As₂Au₂Ba in No. 11 by HSE => formation energy -0.6 eV per atom